First-principles data

optB88-vdW//rev-vdW-DF2 run on the reaction CH3OH* → CH3O* + H* on Ru(0001) precovered with 9.8 CO per nm², 1.02 nm² cell (remark: not checked against measurements) finished: reaction energy for separately adsorbed reactants and products = -0.38 eV
RPBE//rev-vdW-DF2 run on reaction SiCH3* + H* → CH4* + Si* on Ni/Si-terminated NiSi(010) (axes b < a < c) (remark: not checked against measurements) finished: reaction energy for separately adsorbed reactants and products = 0.43 eV
RPBE//rev-vdW-DF2 run on Cl-precovered Rh(211) (5.6 × 10¹⁴ Cl cm⁻²): O2* → 2 O*, simulation cell of 1.07 nm² in the surface plane (remark: not checked against measurements; an adsorbed state may be short-lived) finished: reaction energy for separately adsorbed reactants and products = -1.45 eV
RPBE//rev-vdW-DF2 run on conversion of adsorbed CH2C(O)CHCHCHCH and adsorbed oxygen into adsorbed CH2C(O)CHCHCHC and adsorbed OH on Pt(111) (remark: not checked against measurements) finished: reaction energy for separately adsorbed reactants and products = 0.31 eV
rev-vdW-DF2 run on the reaction AlH3Cl* → AlH2Cl* + H* on Al/Ru-terminated RuAl(110) (remark: this method puts whole depositions too far uphill) finished: reaction energy for separately adsorbed reactants and products = -1.09 eV
rev-vdW-DF2 run on reaction Al(N(CH3)2)3I* → Al(N(CH3)2)3* + I* on Al-terminated D023-ZrAl3(110) (remark: this method puts whole depositions too far uphill) finished: reaction energy for separately adsorbed reactants and products = -0.69 eV
optB88-vdW//rev-vdW-DF2 run on reaction Ti(NH2)Cp2* + H* → Ti(NH2)(Cp)* + CpH* on N/Ti-terminated TiN(100) (remark: this method puts whole depositions too far uphill) finished: reaction energy for separately adsorbed reactants and products = 0.30 eV
r²SCAN on r²SCAN+rVV10 geometries run on glassy TeO2, reaction Te-O + H2O → Te-OH + H-O of one molecule with one Te-O bond, scissile bond of 1.88 Å chosen to give a low-energy product, attacked Te center 3-fold coordinated by O, departing O 2-fold by Te with a bond angle of 129° (remark: the same calculation in r2SCAN+rVV10 missed its lab check on reaction energies; a learned potential made the glass; the molecule splits at another bond first; the attacked bond doesn't fully break) finished: reaction energy relative to the gas-phase molecule and the pristine glass (negative = exothermic) = -0.44 eV
rev-vdW-DF2//r²SCAN+rVV10 run on β-phase ZrF4(100) with a single added ZrF4 unit, ligand transfer F* + TiCl4 → Cl* + TiFCl3, which hands Cl to the added Zr atom (originally bonded to 6 F; already with 2 Cl in place of as many F), lateral cell area of 1.54 nm² (remark: not checked against measurements; other bonds change too) finished: ΔE_r from isolated reactants to desorbed products = 0.15 eV, E_des(product) = 0.24 eV
optB88-vdW//rev-vdW-DF2 run on the reaction C2H4* → CH2CH* + H* on Al-terminated NiAl(100) (remark: not checked against measurements) finished: reaction energy for separately adsorbed reactants and products = 0.10 eV
r²SCAN+rVV10 run on glassy InGaZnO4, reaction Ga-O + H2O → Ga-OH + H-O of one molecule with one Ga-O bond, typical 1.87 Å reacting bond, attacked Ga 5-fold coordinated by O, leaving O bound to 1 Ga, 2 Zn and 1 In at 103°, 106° and 131° to the bond (remark: this method missed its lab check on reaction energies; a learned potential made the glass; other bonds change too; the search is unsure in glasses with a metal; the attacked bond doesn't fully break) finished: reaction energy relative to the gas-phase molecule and the pristine glass (negative = exothermic) = 0.06 eV
rev-vdW-DF2//r²SCAN+rVV10 run on amorphous Si2N2O surface with 1.7 NH2/nm², 3.4 OH/nm² and 3.4 NH/nm², etch step (*N)(*O)2SiF + HF(g) + NH3(g) → (*N)(*O)SiF2 + *OH + NH3(g) (HF breaking the Si-O back bond, with NH3 as the proton's relay), at the Si initially bonded to F (1.59 Å), O (1.62 Å), O (1.62 Å) and N (1.70 Å), breaking its 1.62 Å bond, 1.18 nm² cell (remark: not checked against measurements; its edge-sharing tetrahedra may be unusually reactive; one patch of a glass that a learned potential made; one site of one small amorphous model; the surface is metastable, as it has a lower form) finished: relative energy of the separated products (separated reactants = 0) = -0.38 eV, energy change on forming the adsorbed products from the separated reactants = -1.24 eV, E_des of the gaseous product = 0.86 eV
optB88-vdW//rev-vdW-DF2 run on CNH* ⟶ CN* + H* on a 15.3 nm⁻² Si-precovered, Si-terminated IrSi(011) surface (b < a < c), simulation cell of 1.57 nm² in the surface plane (remark: not checked against measurements; the surface itself rearranges; an adsorbed state may be short-lived; the layer is metastable) finished: reaction energy for separately adsorbed reactants and products = -0.52 eV
optB88-vdW//rev-vdW-DF2 run on reaction cyclo[CH2CH2CH2CHCHCH]* → chd* + H* on Mo/Si-terminated tetragonal MoSi2(110), chd: 1,3-cyclohexadiene (remark: not checked against measurements) finished: reaction energy for separately adsorbed reactants and products = -0.08 eV
RPBE//rev-vdW-DF2 run on reaction Ir(MeCp)(chd)* → Ir(MeCp)* + chd* on Ir(100), chd: 1,3-cyclohexadiene (remark: this method puts whole depositions too far uphill; an adsorbate's ring lies on the surface, and has nearly left its metal) finished: reaction energy for separately adsorbed reactants and products = -1.49 eV
r²SCAN+rVV10//rev-vdW-DF2 run on elementary step CoCl2* → CoCl* + Cl* over Co/Si-terminated CoSi(100) with 20.5 Co adatoms per nm², simulation cell of 1.17 nm² in the surface plane (remark: this method puts whole depositions too far uphill; the energy of spin polarization is rev-vdW-DF2's; it may split as it lands; the slab's lower magnetic state isn't used; may be off by tenths of an eV, from the treatment of spin) finished: reaction energy for separately adsorbed reactants and products = 0.09 eV
r²SCAN+rVV10 run on glassy Si4O5N2, reaction Si-O + HCl → Si-Cl + H-O of one molecule with one Si-O bond, for one representative 1.62 Å Si–O bond, attacked Si coordinated by 3 O and 1 N, leaving O by 2 Si, Si–O–Si angle 124° (remark: this method missed its lab check on reaction energies; a learned potential made the glass; the attacked bond doesn't fully break) finished: reaction energy relative to the gas-phase molecule and the pristine glass (negative = exothermic) = 1.54 eV
r²SCAN+rVV10//rev-vdW-DF2 run on reaction Cu(acac)2* → Cu(acac)* + acac* on Al/Cu-terminated η2-CuAl(001) (axes b < c < a), acac: acetylacetonate (remark: this method puts whole depositions too far uphill) finished: reaction energy for separately adsorbed reactants and products = -0.99 eV
r²SCAN+rVV10 run on BPSG with an atomic ratio B:P:Si = 3:2:14 (modeled as Si28B6P4O75), reaction B-O + HBr → B-Br + H-O of one molecule with one B-O bond, at one 1.37 Å bond chosen for a low-energy saddle point, where the B under attack has 3 O neighbours and the leaving O has 1 B and 1 Si, its other bond lying at 118° to this one (remark: this method missed its lab check on reaction energies; the glass is a bond-switching model; the attacked bond doesn't fully break) finished: reaction energy relative to the gas-phase molecule and the pristine glass (negative = exothermic) = 0.43 eV
PBE0-D3(BJ) on r²SCAN+rVV10 geometries run on amorphous silicon oxycarbide with 9% C and no H (modelled as Si42C10O64), reaction Si-C + HBr → Si-Br + H-C of one molecule with one Si-C bond, at one 1.97 Å bond picked for a low product, with the attacked Si bonded to 3 O and 1 C, and the leaving C to 4 Si at angles of 100°, 110° and 111° to the bond (remark: the same calculation in r2SCAN+rVV10 missed its lab check on reaction energies; the glass is a bond-switching model) finished: reaction energy relative to the gas-phase molecule and the pristine glass (negative = exothermic) = -2.35 eV
HSE06-D3(BJ)//r²SCAN+rVV10 run on AlOF in the amorphous phase, ligand transfer F* + AlH(CH3)2 → H* + AlF(CH3)2, which hands H to a top Al atom (originally bonded to 4 F and 2 O), lateral cell area of 1.39 nm² (remark: not checked against measurements; one site of one small amorphous model; the ligand ends on another atom; the starting site has a lower form) finished: reaction energy from the most strongly bound state found to the separated products = 2.25 eV
HSE06-D3(BJ)//r²SCAN+rVV10 run on bare α-Al2O3(1-102) slab, etch step *Al + *OH + HF(g) → *Al-F + H2O(g) (HF turning OH into H2O; once the site has reacted with 1 HF), periodic slab with a lateral area of 1.22 nm² (remark: not checked against measurements; other bonds change too) finished: E(separated products) − E(separated reactants) at the best site found = 0.13 eV
rev-vdW-DF2 run on reaction Ti(CH2)(CH3)Cp2* → Ti(CH3)Cp2* + CH2* on Si/Ti-terminated Ti5Si3(0001) (remark: this method puts whole depositions too far uphill; a bond is so stretched that an adsorbate may be little more than its pieces; the program warned about an electronic state; an adsorbate's ring lies on the surface, and has nearly left its metal) finished: reaction energy for separately adsorbed reactants and products = -1.80 eV
HSE06-D3(BJ)//r²SCAN+rVV10 run on H-covered (0001) surface of InN, reaction H* + H* → H2(g) (recombinative desorption) at two neighbouring top atoms (In-H and In-H), H-covered to 0.75 monolayer, 1.30 nm² periodic surface cell (remark: not checked against measurements) finished: overall reaction energy, products separated = 0.94 eV